DFT results

Task: estimate the rev-vdW-DF2 result for the band of the Si-H stretch of SiH bonded to four Si (one mode per cell) at the reacting site after the step SiH4(g) → SiH3* + H* (at an adatom and the nearest rest atom (bare Si and bare Si)) on clean Si(111)-2×2 with adatoms (1.5 nm² cell) (remark: the product may have lower forms).
Answer: harmonic wavenumber 2042 cm-1

Task: estimate the RPBE ΔSCF on r²SCAN+rVV10 geometries result for a C atom (in C3H9Si; bonded to 3 H and Si; one of 3 alike) of reacted SiHMe3 (split into C3H9Si (on Ir) and H (on Ir)) on bare (111)-oriented iridium surface (coverage 0.98 per nm²) (remark: not checked against measurements; other products may be lower).
Answer: core-level C 1s binding-energy shift (relative to C bonded to 3 H and Si in gaseous SiHMe3, after adding the adsorbate-free surface's work function) -1.51 eV

Q: What does DFT (PBEsol) give for interstitial H at the Σ3 (112)[1-10] symmetric tilt grain boundary in CsCl-type NiAl (1.24 solute atoms per nm²) (remark: not checked against measurements)?
A: The segregation energy from the same sort of site in bulk NiAl (negative if bound) (most stable site) is -0.33 eV.

Task: estimate the r²SCAN + Boltzmann transport with electron-phonon scattering result for Pd5SnP (P4/mmm) (remark: this method missed its lab check on Hall coefficients for a constant mean free path).
Answer: ordinary weak-field Hall coefficient at 295 K (negative if electron-like) (field along a) 1.22 ×10⁻¹⁰ m³/C, ordinary weak-field Hall coefficient at 295 K (negative if electron-like) (field along c) -3.05 ×10⁻¹⁰ m³/C and ordinary weak-field Hall coefficient at 295 K (negative if electron-like) (averaged over directions) -0.205 ×10⁻¹⁰ m³/C

Q: What does DD-RSH-CAM give for Si on Se's site in 2H-WSe2 (P63/mmc) (remark: a charge may not be stable)?
A: The lowest stable charge is -2 e.

Q: What does transition-state theory on r²SCAN+rVV10 (no better than guessing on published processes) give for the initial uptake of tricarbonyl(cycloheptatriene)molybdenum after the inhibitor butanal (100 Pa; a full layer wherever it stays) on clean Mo(110) vs. amorphous SiO₂ with 4.1 OH/nm² (precursor at 10 Pa) (remark: this method missed its lab check on sticking probabilities; first steps on ideal surfaces, not a film's selectivity; one patch of a glass that a learned potential made; the slab has a lower form; this approach missed its lab check on selectivity; uptake on Mo(110) may be too low; uptake on SiO2 may be too low)?
A: The log10 of the uptake rate on Mo(110) over that on SiO2 (150 °C) is -42.8.

Q: What does DFT (r2SCAN) give for N migration by the interstitial mechanism in OsAl (Pm-3m) (remark: not checked against measurements)?
A: The migration barrier for diffusion in three dimensions (without zero-point energy) is 1.91 eV and the migration barrier for diffusion in three dimensions (with zero-point energy) is 1.89 eV.

Q: What does CCSD(T)//ωB97X-D3(BJ) give for gaseous SiFI2 (name: fluorodiiodosilyl radical)?
A: The adiabatic ionization energy is 7.51 eV.

Task: estimate the ωB97X-D3(BJ) result for gaseous Nb(SiH3)Cl4 (name: tetrachloro(silyl)niobium).
Answer: largest Cl-Nb-Si angle 117 degrees

Q: What does ωB97M-V//r²SCAN+rVV10 give for the reaction [C4H10O3P]H* + Hf(NEtMe)4 → [C4H10O3P]Hf(NEtMe)3* + HNEtMe (Hf(NEtMe)4 = tetrakis(ethylmethylamido)hafnium) at a full inhibitor layer of butylphosphonic acid (bound by BuPO3H2 + OH* → PC4H10O3* + H2O; 3.3 per nm²) on a-HfO₂ (6.7 OH/nm²) (1.19 nm² cell) (remark: not checked against measurements; one patch of a glass that a learned potential made)?
A: The reaction energy (from the separated reactants to the adsorbed products) is -1.83 eV and the reaction energy (from the separated reactants to the separated products) is -1.20 eV.

Q: What does HSE06 on r²SCAN+rVV10 geometries give for wurtzite AlN with Cr on 8.33% of the cation sites (stress-free, one quasi-random Al44Cr4N48 cell, uniform polarization reversal through the layered hexagonal structure) (remark: an electronic state is unsure)?
A: The calculated band gap (at the transition state) is 2.5 eV.

Task: estimate the scalar-relativistic CCSD(T) result for a free pair of neutral sodium and palladium atoms (lowest electronic state found, relative to the separate atoms) (remark: not checked against measurements).
Answer: interaction energy (1.2 Å apart) 33.96 eV, interaction energy (1.3 Å apart) 21.26 eV, interaction energy (1.4 Å apart) 13.33 eV, interaction energy (1.5 Å apart) 8.366 eV, interaction energy (1.6 Å apart) 5.147 eV and interaction energy (1.8 Å apart) 1.714 eV

Q: What does RPBE//rev-vdW-DF2 give for the loss of one H atom from adsorbed CH₃CHCH to the Mo(321) surface, leaving CH₃CCH* and H* (remark: not checked against measurements)?
A: The reaction energy (each species adsorbed separately) is -1.27 eV.

Task: estimate the PBE0-D3(BJ)//ωB97X-D3(BJ) result for the gas-phase dissociation GaH(NMe2)2 → Ga(NMe2)2 + H (remark: not checked against measurements).
Answer: bond dissociation energy at 0 K 3.34 eV

Q: What does ωB97M-V//ωB97X-D3(BJ) give for the gas-phase dissociation TiF4(CO)⁺ (in loosely held pieces) → TiF4 + CO⁺ (remark: not checked against measurements; DFT may falsely share the charge between the ion's pieces)?
A: The dissociation energy at 0 K is 1.96 eV.

Task: estimate the r²SCAN+rVV10 result for a shorted FeCAP made of (001)-oriented Pca21 Hf₀.₅Zr₀.₅O₂ and (111)-oriented, titanium-terminated TiN electrodes (8 cation planes thick, ordered alloy, rock-salt TiN strained to fit the film, abrupt single-domain model, polarization counted from cubic fluorite, with 1 O removed for each outermost cation at its top interface, polarized toward the top interface, planes counted from the interface that the polarization points away from) (remark: not checked against measurements).
Answer: out-of-plane polar cation-anion offset in cation plane 2 0.24 Å, out-of-plane polar cation-anion offset in cation plane 3 0.25 Å, out-of-plane polar cation-anion offset in cation plane 4 0.25 Å, out-of-plane polar cation-anion offset in cation plane 5 0.25 Å, out-of-plane polar cation-anion offset in cation plane 6 0.25 Å and out-of-plane polar cation-anion offset in cation plane 7 0.22 Å